Calculated properties

- Li6CS in P-6m2: PBEsol E_f -0.29 eV atom⁻¹
- rock-salt scandium monosulphide, biaxial ε∥ = +1%, (001) plane: MACE-MPA-0 (machine-learned potential) E_strained − E_unstrained 2.971 meV atom⁻¹, ⟨σ∥⟩ (tension positive) 2.591 GPa